When WTe2 [Pnma] is calculated with LDA, the density of states N(E) averaged over approximately EF ± 0.4 eV is 0.281 states/eV per atom.
We ran HSEsol on SnCo2Zr2(1 0 0) surface [P4/mbm, #127] (d_slab = 10.6 Å) and found that its work function φ is 3.33 eV.